First-principles data

Calculations on single Ca atom on freestanding 1H-WSe2 monolayer with two adjacent Se vacancies in the top Se layer (at the site where it settles coming from above, 79 atoms per repeat unit of the sheet) with HSE06+rVV10 on r2SCAN+rVV10 geometries yield an energy of the highest occupied state referenced to the atom-side vacuum level of -4.60 eV and a lowest unoccupied level relative to vacuum on the atom side of -3.66 eV. With HSE06+rVV10 on r2SCAN+rVV10 geometries, we obtain for lone vanadium atom on a free-standing one-layer GaS membrane with one missing S atom in the top face (at the site where it settles coming from above, 63 atoms per repeat unit of the sheet) an energy of the highest occupied state referenced to the atom-side vacuum level of -5.35 eV and a lowest unoccupied level relative to vacuum on the atom side of -3.79 eV.